First-principles data

Formula; Space group; System; Method; Remark; Top optical phonon [cm⁻¹]
silver difluoride; P21/c, monoclinic; biaxially strained by +1% in the (001) plane; PET-OMat-S (machine-learned potential); without LO-TO splitting; 439
Cd1 Hg1 Mg2 Se4; I-4, tetragonal; -; DFT-HSE06; without LO-TO splitting; 287